Calculations on Lu2Ir5InB2 in P4/mbm (gap: HSE06) with an index that was given by hand (remark: with an index that was given by hand) yield a mask-induced best-focus difference between two pitches of 5.1 nm, a film thickness required to reach an optical density of 3 at 193 nm of 49 nm, a contrast for dense lines and spaces on the mask of 97.0 %, a Re(ñ) of the film at 193 nm of 2.38 and an extinction coefficient κ of the film at a wavelength of 193 nm of 2.13. Calculations on N21Nb15Si4 in P-6m2 (gap: HSE06) with Meep, on r2SCAN yield a mask-induced best-focus difference between two pitches of 8.0 nm and a contrast for dense lines and spaces on the mask of 99.2 %. Calculations on BFeW in Pnma (gap: HSE06) with an index that was given by hand (remark: with an index that was given by hand) yield a mask-induced best-focus difference between two pitches of 12.0 nm, a film thickness required to reach an optical density of 3 at 193 nm of 47 nm, a contrast for dense lines and spaces on the mask of 91.7 %, a Re(ñ) of the film at 193 nm of 1.16 and an extinction coefficient κ of the film at a wavelength of 193 nm of 2.37. Calculations on BaIr4Si4 in I4/m (gap: HSE06) with Meep, on r2SCAN yield a mask-induced best-focus difference between two pitches of 5.6 nm and a contrast for dense lines and spaces on the mask of 97.4 %. Calculations on As2TiW in P-6m2 (gap: HSE06) with Meep, on PBEsol yield a mask-induced best-focus difference between two pitches of 7.5 nm and a contrast for dense lines and spaces on the mask of 92.9 %. Calculations on AlB2 in P6/mmm (gap: HSE06) with an index that was given by hand (remark: with an index that was given by hand) yield a mask-induced best-focus difference between two pitches of 5.4 nm, a film thickness required to reach an optical density of 3 at 193 nm of 43 nm, a contrast for dense lines and spaces on the mask of 96.7 %, a Re(ñ) of the film at 193 nm of 2.56 and an extinction coefficient κ of the film at a wavelength of 193 nm of 2.35. With Meep, on r2SCAN, we obtain for AsLaO in Cmcm (gap: HSE06) a mask-induced best-focus difference between two pitches of 5.5 nm and a contrast for dense lines and spaces on the mask of 97.3 %. Calculations on O2TiW in Pmn21 (gap: HSE06) with Meep, on r2SCAN yield a mask-induced best-focus difference between two pitches of 6.1 nm and a contrast for dense lines and spaces on the mask of 96.9 %.